Computed values

Compound	Symmetry	Case	lab value	Functional	Computed band gap Eg [eV]
rock-salt MgS(001) surface	Fm-3m	7.8 Å slab	-	PW91	2.77
MgCdZn2O4	Cm	(010) surface, 5.0 Å film	-	PBE+D3(BJ)	1.57
wurtzite GaAs	P63mc	(10-10) surface, 13.8 Å film	bulk GaAs (sphalerite, F-43m): band gap 1.42 eV (298 K)	PBE0@PBE	2.12
W2MoTe3Se3	-	freestanding sheet	-	HSE06	1.77
ZrTi4N5	Immm	-	-	r2SCAN	0.00
3C-SiC	F-43m	(110) surface, 9.2 Å film, hydrogen-capped	bulk SiC (3C, F-43m): band gap 2.36 eV (approximate)	HSE06	2.98
MnSiSb2	P3m1	(11-20) surface, 4.0 Å film	-	PBEsol	0.00
GaN	-	(110) film, about 10 Å thick	-	HSE06@PBE	2.77